Computed values

Within r2SCAN-D4//ωB97X-D3(BJ), the gas-phase ligand exchange WF6 + GeH4 → WHF5 + GeH3F (remark: not checked against measurements) is found to have a ΔrH(298 K) of 132.8 kJ/mol. the gas-phase protolysis Ga(C2H5)3 + CH3CH2OH → Ga(CH3CH2O)(C2H5)2 + C2H6 was studied in ωB97M-V//ωB97X-D3(BJ), where its ΔrH(298 K) equals -93.8 kJ/mol, its Gibbs free energy of reaction at 100 °C and 1 bar equals -88.3 kJ/mol, its Gibbs free energy of reaction at 200 °C and 1 bar equals -86.4 kJ/mol, its Gibbs free energy of reaction at 300 °C and 1 bar equals -84.4 kJ/mol and its Gibbs free energy of reaction at 400 °C and 1 bar equals -82.3 kJ/mol. Within ωB97M-V//ωB97X-D3(BJ), the gas-phase ligand-exchange reaction Sc(N(CH₃)₂)3 + Si₂H₆ → ScH(N(CH₃)₂)2 + CH₃N(CH₃)SiH₂SiH₃ (remark: not checked against measurements) is found to have a ΔrH(298 K) of 54.2 kJ/mol, a Gibbs free energy of reaction at 100 °C and 1 bar of 44.3 kJ/mol, a Gibbs free energy of reaction at 200 °C and 1 bar of 41.4 kJ/mol, a Gibbs free energy of reaction at 300 °C and 1 bar of 38.3 kJ/mol and a Gibbs free energy of reaction at 400 °C and 1 bar of 35.2 kJ/mol. Within CCSD(T)//ωB97X-D3(BJ), the gas-phase formation of SiHCl₂SiHI₂ and H₂ from SiH₂I₂ and SiH₂Cl₂ by silylation (remark: not checked against measurements) is found to have a ΔrH(298 K) of 6.5 kJ/mol. the gas-phase reaction Mo(CO)5 + SiF(OH)(OSiH3)2 → MoH(OSiF(OSiH3)2)(CO)5 (second reactant: a molecular model of a silanol beside a fluoride; surface modeled: silica) was studied in r2SCAN-D4//ωB97X-D3(BJ) (remark: not checked against measurements; the path may end in a higher isomer of the product), where its ΔrH(298 K) equals -12.9 kJ/mol. Within ωB97M-V//ωB97X-D3(BJ), the gas-phase formation of BBrF₂ and HBr from BBr₂F and HF by protonolysis is found to have a ΔrH(298 K) of -78.6 kJ/mol, a Gibbs free energy of reaction at 100 °C and 1 bar of -79.3 kJ/mol, a Gibbs free energy of reaction at 200 °C and 1 bar of -79.4 kJ/mol, a Gibbs free energy of reaction at 300 °C and 1 bar of -79.3 kJ/mol and a Gibbs free energy of reaction at 400 °C and 1 bar of -79.3 kJ/mol. Within ωB97M-V//ωB97X-D3(BJ), the gas-phase formation of MoCl₂I₂ and HCl from MoCl₃I and HI by protonolysis (remark: this method missed its lab check on transition metals' reaction enthalpies) is found to have a ΔrH(298 K) of -3.5 kJ/mol, a Gibbs free energy of reaction at 100 °C and 1 bar of -2.5 kJ/mol, a Gibbs free energy of reaction at 200 °C and 1 bar of -2.0 kJ/mol, a Gibbs free energy of reaction at 300 °C and 1 bar of -1.4 kJ/mol and a Gibbs free energy of reaction at 400 °C and 1 bar of -0.8 kJ/mol. Within r2SCAN-D4//ωB97X-D3(BJ), the gas-phase oxygen transfer Rh(MeCp) + N2O → RhO(MeCp) + N2 (remark: the same calculation in ωB97M-V missed its lab check on transition metals' reaction enthalpies) is found to have a ΔrH(298 K) of -288.4 kJ/mol. the gas-phase silylation HfI4 + Si2Cl6 → Hf(SiCl3)I3 + SiCl3I was studied in r2SCAN-D4//ωB97X-D3(BJ) (remark: not checked against measurements; an atom bridges the metal and another atom in the product), where its ΔrH(298 K) equals 110.5 kJ/mol. Within r2SCAN-D4//ωB97X-D3(BJ), the gas-phase abstraction by OH from Rh(EtCp)(CO)2 giving Rh(cyclo[C(CH₂CH₂)CHCHCHCH])(CO)₂ and H₂O (remark: the same calculation in ωB97M-V missed its lab check on transition metals' reaction enthalpies) is found to have a ΔrH(298 K) of -75.9 kJ/mol. the homogeneous gas reaction in which Pt(PF₃)₃ oxidatively adds CH₄ to afford PtH(CH₃)(PF₃)₃ was studied in r2SCAN-D4//ωB97X-D3(BJ) (remark: the same calculation in ωB97M-V missed its lab check on transition metals' reaction enthalpies; the path may end in a higher isomer of the product), where its ΔrH(298 K) equals 62.2 kJ/mol. the gas-phase protolysis B(CH3)3 + CH3CH2OH → B(CH3)2(OCH2CH3) + CH4 was studied in r2SCAN-D4//ωB97X-D3(BJ), where its ΔrH(298 K) equals -144.9 kJ/mol. Within PW6B95-D3(BJ)//ωB97X-D3(BJ), the gas-phase reaction Ru(dmpd)2 + SiH(NH2)3 → RuH(dmpd) + Si(NH2)3(CH(C(CH2)(CH3))2) (second reactant: a molecular model of a hydride on nitride; surface modeled: silicon nitride; dmpd: 2,4-dimethylpentadienyl) (remark: not checked against measurements) is found to have a ΔrH(298 K) of 241.3 kJ/mol. the gas-phase ligand exchange ScBr3 + SiH2I2 → ScBr2I + SiH2BrI was studied in r2SCAN-D4//ωB97X-D3(BJ) (remark: not checked against measurements), where its ΔrH(298 K) equals 2.1 kJ/mol. Within CCSD(T)//ωB97X-D3(BJ), the gas-phase ligand exchange RuH2(O)F2 + AlH3 → RuH3(O)F + AlH2F (remark: not checked against measurements; a species has a lower, rearranged form) is found to have a ΔrH(298 K) of -226.2 kJ/mol. the ligand exchange Pt(acac)2 + SiH₂I₂ → Pt(acac)I + SiH₂IOC(CH₃)(CHC(CH₃)(O)) in the gas phase (acac: acetylacetonate) was studied in ωB97M-V//ωB97X-D3(BJ) (remark: not checked against measurements), where its ΔrH(298 K) equals 68.1 kJ/mol, its Gibbs free energy of reaction at 100 °C and 1 bar equals 48.6 kJ/mol, its Gibbs free energy of reaction at 200 °C and 1 bar equals 43.4 kJ/mol, its Gibbs free energy of reaction at 300 °C and 1 bar equals 38.2 kJ/mol and its Gibbs free energy of reaction at 400 °C and 1 bar equals 33.0 kJ/mol. Within PW6B95-D3(BJ)//ωB97X-D3(BJ), the gas-phase ligand exchange Cu(acac)2 + BCl3 → Cu(acac)Cl + BCl2OC(CH3)(CHC(CH3)(O)) (acac: acetylacetonate) (remark: not checked against measurements) is found to have a ΔrH(298 K) of -77.5 kJ/mol. Within PBE0-D3(BJ)//ωB97X-D3(BJ), the gas-phase protolysis Cu(P(CH3)3)Cp + HCl → Cu(P(CH3)3)Cl + CpH (remark: the same calculation in ωB97M-V missed its lab check on transition metals' reaction enthalpies) is found to have a ΔrH(298 K) of -51.9 kJ/mol. the gas-phase protolysis Ni(EtCp)2 + N2H4 → Ni(NH2NH)(EtCp) + EtCpH (EtCpH: 1-ethylcyclopentadiene) was studied in PBE0-D3(BJ)//ωB97X-D3(BJ) (remark: the same calculation in ωB97M-V missed its lab check on transition metals' reaction enthalpies), where its ΔrH(298 K) equals 106.1 kJ/mol. Within r2SCAN-D4//ωB97X-D3(BJ), the gas-phase abstraction Ru(EtCp)2 + F → Ru(cyclo[C(CH2CH2)CHCHCHCH])(EtCp) + HF (remark: the same calculation in ωB97M-V missed its lab check on transition metals' reaction enthalpies) is found to have a ΔrH(298 K) of -154.2 kJ/mol. Within r2SCAN-D4//ωB97X-D3(BJ), the gas-phase insertion TiBr4 + GeH2 → Ti(GeH2Br)Br3 (remark: the same calculation in ωB97M-V missed its lab check on transition metals' reaction enthalpies; the bond is only partly broken in the product) is found to have a ΔrH(298 K) of -112.4 kJ/mol. Within r2SCAN-D4//ωB97X-D3(BJ), the ligand-exchange pathway from HfH₃(CH₃O) + SiH₄ to HfH₄ + SiH₃OCH₃ in the gas phase (remark: not checked against measurements) is found to have a ΔrH(298 K) of 146.1 kJ/mol. Within r2SCAN-D4//ωB97X-D3(BJ), the ligand-exchange pathway from Hf(CH₃)₃I + Al(CH₃)₃ to Hf(CH₃)₄ + Al(CH₃)₂I in the gas phase (remark: not checked against measurements) is found to have a ΔrH(298 K) of 38.2 kJ/mol. the gas-phase formation of Ta(CH₃)Cl₂I₂ and CH₄ from Ta(CH₃)₂Cl₂I and HI by protonolysis was studied in PW6B95-D3(BJ)//ωB97X-D3(BJ) (remark: the same calculation in ωB97M-V missed its lab check on transition metals' reaction enthalpies), where its ΔrH(298 K) equals -135.2 kJ/mol. Within ωB97M-V//ωB97X-D3(BJ), IrCl₃ + HN(CH₃)₂ → Ir(N(CH₃)₂)Cl₂ + HCl (protonolysis, gas phase) (remark: this method missed its lab check on transition metals' reaction enthalpies; strong spin-orbit coupling is left out) is found to have a ΔrH(298 K) of -64.6 kJ/mol, a Gibbs free energy of reaction at 100 °C and 1 bar of -50.1 kJ/mol, a Gibbs free energy of reaction at 200 °C and 1 bar of -46.1 kJ/mol, a Gibbs free energy of reaction at 300 °C and 1 bar of -42.3 kJ/mol and a Gibbs free energy of reaction at 400 °C and 1 bar of -38.6 kJ/mol. Within ωB97M-V//ωB97X-D3(BJ), the gas-phase protolysis Sc(NH2)2Cl + NH3 → Sc(NH2)3 + HCl (remark: this method missed its lab check on transition metals' reaction enthalpies) is found to have a ΔrH(298 K) of 121.5 kJ/mol, a Gibbs free energy of reaction at 100 °C and 1 bar of 124.4 kJ/mol, a Gibbs free energy of reaction at 200 °C and 1 bar of 124.6 kJ/mol, a Gibbs free energy of reaction at 300 °C and 1 bar of 124.6 kJ/mol and a Gibbs free energy of reaction at 400 °C and 1 bar of 124.3 kJ/mol. Within CCSD(T)//ωB97X-D3(BJ), the gas-phase ligand exchange CuI + Al(C2H5)3 → Cu(C2H5) + Al(C2H5)2I (remark: not checked against measurements) is found to have a ΔrH(298 K) of 12.0 kJ/mol. the gas-phase ligand exchange SnHCl + SiH4 → SnH2 + SiH3Cl was studied in r2SCAN-D4//ωB97X-D3(BJ) (remark: not checked against measurements), where its ΔrH(298 K) equals 53.2 kJ/mol. Within ωB97M-V//ωB97X-D3(BJ), the gas-phase ligand exchange Rh(acac)(cod) + SiH3N(CH3)2 → Rh(N(CH3)2)(cod) + SiH3OC(CH3)(CHC(CH3)(O)) (acac: acetylacetonate, cod: 1,5-cyclooctadiene) (remark: not checked against measurements) is found to have a ΔrH(298 K) of 165.5 kJ/mol, a Gibbs free energy of reaction at 100 °C and 1 bar of 160.1 kJ/mol, a Gibbs free energy of reaction at 200 °C and 1 bar of 158.8 kJ/mol, a Gibbs free energy of reaction at 300 °C and 1 bar of 157.4 kJ/mol and a Gibbs free energy of reaction at 400 °C and 1 bar of 156.1 kJ/mol. the homogeneous gas reaction in which Pt(CH₂CHCH₂)₂ oxidatively adds CH₃CH₂I to afford Pt(CH₂CHCH₂)₂(C₂H₅)I was studied in PW6B95-D3(BJ)//ωB97X-D3(BJ) (remark: the same calculation in ωB97M-V missed its lab check on transition metals' reaction enthalpies), where its ΔrH(298 K) equals -7.5 kJ/mol. the gas-phase formation of Hf(NH₂)₂I₂ and HI from Hf(NH₂)I₃ and NH₃ by protonolysis was studied in PW6B95-D3(BJ)//ωB97X-D3(BJ) (remark: the same calculation in ωB97M-V missed its lab check on transition metals' reaction enthalpies), where its ΔrH(298 K) equals 71.2 kJ/mol. the gas-phase ligand exchange TaCp(CO)4 + AlH3 → TaH(CO)4 + AlH2Cp was studied in PBE0-D3(BJ)//ωB97X-D3(BJ) (remark: not checked against measurements), where its ΔrH(298 K) equals 223.6 kJ/mol.